DFT results

Formula  Case  Functional  Remark  Ligand uptake energy (negative = exothermic) [eV]
pristine anatase TiO2(101)  reaction Ti(HCOO)3* + HCOOH(g) → Ti(HCOO)4* + H* (on O) at a top Ti atom (originally bonded to 5 O), 1.55 nm² cell  ωB97M-V//r2SCAN+rVV10  not checked against measurements; a state may be metastable; the last uptake includes an O atom's return to its site  -1.24
amorphous AlOF  reaction Al(OCH3)2* + F* + CH3OH(g) → Al(OCH3)3* + HF(g) at a top Al atom (originally bonded to 4 F and 2 O), in a rebuilt form of the surface, 1.39 nm² cell  rev-vdW-DF2//r2SCAN+rVV10  not checked against measurements; one site of one small amorphous model  0.33
amorphous-phase GaF3  reaction Ga(acac)* + F* + Hacac(g) → Ga(acac)2* + HF(g) at a top Ga atom (originally bonded to 5 F), 1.39 nm² cell  rev-vdW-DF2//r2SCAN+rVV10  not checked against measurements; a state may be metastable; one site of one small amorphous model  -0.09
CoCl2(10-14)  reaction Co(THF)* + THF(g) → Co(THF)2* at a top Co atom (originally bonded to 5 Cl), 1.49 nm² cell  ωB97M-V//r2SCAN+rVV10  not checked against measurements  -0.50
amorphous Al2O3 with 7.2 F per nm²  reaction Al(hfac)2* + F* + Hhfac(g) → Al(hfac)3* + HF(g) at a top Al atom (originally bonded to 2 O and 2 F), 1.11 nm² cell  r2SCAN+rVV10  not checked against measurements; a state may be metastable; crowded by its periodic images; one patch of a glass that a learned potential made; the surface is metastable, as it has a lower form  0.78
InF3(01-12)  reaction InI* + F* + SiI4(g) → InI2* + SiFI3(g) at a top In atom (originally bonded to 6 F), 1.17 nm² cell  ωB97M-V//r2SCAN+rVV10  not checked against measurements; a state may be metastable  -0.59
(100) surface of β-ZrF4  reaction ZrH2* + F* + SiH4(g) → ZrH3* + SiH3F(g) at a top Zr atom (originally bonded to 6 F), 1.54 nm² cell  r2SCAN+rVV10  not checked against measurements  1.07
α-cristobalite SiO2(101), θ(F) = 4.9 nm⁻²  reaction Si* + F* + Hacnac(g) → Si(acnac)* + HF(g) (acnac = 4-iminopent-2-en-2-olate) at a top Si atom (originally bonded to 3 O and 1 F), 1.63 nm² cell  r2SCAN+rVV10  not checked against measurements  0.29
amorphous-phase AlF3  reaction Al(CH3)2* + F* + CH4(g) → Al(CH3)3* + HF(g) at a top Al atom (originally bonded to 5 F), 1.39 nm² cell  HSE06-D3(BJ)//r2SCAN+rVV10  not checked against measurements; a state may be metastable; one site of one small amorphous model  2.82
β-ZrF4(100) with one added ZrF4 unit  reaction Zr* + PMe3(g) → Zr(PMe3)* at the added Zr atom (originally bonded to 6 F), 1.54 nm² cell  r2SCAN+rVV10  not checked against measurements; a state may be metastable  -1.50
LiF(100)  reaction Li* + pyridine(g) → Li(py)* (py = pyridine) at a top Li atom (originally bonded to 5 F), 1.18 nm² cell  rev-vdW-DF2//r2SCAN+rVV10  not checked against measurements  -0.43
ZnF2(110)  reaction Zn* + F* + Zn(C2H5)2(g) → Zn(C2H5)* + ZnF(C2H5)(g) at a top Zn atom (originally bonded to 5 F), 1.65 nm² cell  RPBE//r2SCAN+rVV10  not checked against measurements; a state may be metastable  1.14
CuCl2(001)  reaction Cu(N2H4)* + N2H4(g) → Cu(N2H4)2* at a top Cu atom (originally bonded to 4 Cl), 1.67 nm² cell  HSE06-D3(BJ)//r2SCAN+rVV10  not checked against measurements; a lower magnetic state may exist; a state may be metastable; its electronic state is in doubt  -1.47
F-terminated bixbyite Y2O3(111) (3.1 F nm⁻²)  reaction Y* + F* + Sn(acac)2(g) → Y(acac)* + SnF(acac)(g) at a top Y atom (originally bonded to 3 O and 3 F), 1.94 nm² cell  r2SCAN+rVV10  not checked against measurements; a state may be metastable  0.06
HfF4(100) slab with one more HfF4 unit  reaction Hf* + F* + SiH4(g) → HfH* + SiH3F(g) at the added Hf atom (originally bonded to 6 F), 1.52 nm² cell  ωB97M-V//r2SCAN+rVV10  not checked against measurements  0.85
chlorinated m-HfO2(-111) with 9.2 Cl/nm²  reaction Hf(acac)* + Cl* + Hacac(g) → Hf(acac)2* + HCl(g) at a top Hf atom (originally bonded to 4 O and 3 Cl), 1.31 nm² cell  r2SCAN+rVV10  not checked against measurements; includes the strain of a crowded layer; may include a rearrangement of the surface  -0.37
bare CaO(100)  reaction Ca(Me2amd)* + H(Me2amd)(g) → Ca(Me2amd)2* + H* (on O) (Me2amd = N,N'-dimethylacetamidinate) at a top Ca atom (originally bonded to 5 O), 1.37 nm² cell  HSE06-D3(BJ)//r2SCAN+rVV10  not checked against measurements; a state may be metastable  -1.31
fivefold site of ScF3(100)  reaction ScCl2* + F* + SiCl4(g) → ScCl3* + SiFCl3(g) at a top Sc atom (originally bonded to 5 F), 1.62 nm² cell  RPBE//r2SCAN+rVV10  not checked against measurements; a state may be metastable  0.36
YF3(010)  reaction Y(Me2amd)* + F* + H(Me2amd)(g) → Y(Me2amd)2* + HF(g) (Me2amd = N,N'-dimethylacetamidinate) at a top Y atom (originally bonded to 8 F), 1.66 nm² cell  rev-vdW-DF2//r2SCAN+rVV10  not checked against measurements; a state may be metastable  0.91
F-covered monoclinic ZrO2(-111), 18.0 F atoms/nm²  reaction Zr* + TMEDA(g) → Zr(TMEDA)* (TMEDA = tetramethylethylenediamine) at a top Zr atom (originally bonded to already come out onto the surface, 6.4 Å from its site, and has 6 F), in a rebuilt form of the surface, 1.33 nm² cell  RPBE//r2SCAN+rVV10  not checked against measurements; the surface has many rebuilt forms, and lower ones may exist; the surface is metastable, as it has a lower form  0.34
fluorinated wurtzite ZnO(10-10) with 11.9 F/nm²  reaction Zn* + F* + CH3OH(g) → Zn(OCH3)* + HF(g) at a top Zn atom (originally bonded to 4 F and 1 O), 1.34 nm² cell  r2SCAN+rVV10  not checked against measurements; the surface is metastable, as it has a lower form  -0.04
NiCl2(10-14)  reaction Ni* + Cl* + Htfac(g) → Ni(tfac)* + HCl(g) (tfac = trifluoroacetylacetonate) at a top Ni atom (originally bonded to 5 Cl), 1.44 nm² cell  RPBE//r2SCAN+rVV10  not checked against measurements  0.89
SrF2(111)  reaction Sr* + F* + Zn(C2H5)2(g) → Sr(C2H5)* + ZnF(C2H5)(g) at a top Sr atom (originally bonded to 7 F), 1.29 nm² cell  rev-vdW-DF2//r2SCAN+rVV10  not checked against measurements  2.01
F-terminated bixbyite In2O3(111) (3.4 F nm⁻²)  reaction In(HCOO)* + F* + HCOOH(g) → In(HCOO)2* + HF(g) at a top In atom (originally bonded to 3 O and 3 F), 1.78 nm² cell  RPBE//r2SCAN+rVV10  not checked against measurements; a state may be metastable  0.56